Calculated properties

Si (elemental silicon), pair made of a carbon interstitial and a substitutional germanium dopant (C_i–Ge_Si), charge -1, spin 1/2, about Cs symmetry, nucleus: Si with 4 Si at 2.32 to 2.36 Å, 3.69 Å from the atom with the most spin, mean of 2 alike
functional: HSE06
remark: the isotropic part lacks core polarization
²⁹Si principal hyperfine coupling constant (smallest in magnitude): -19.2 MHz
median-magnitude eigenvalue of A(²⁹Si): -20.2 MHz
²⁹Si principal hyperfine coupling constant of largest magnitude: -27.5 MHz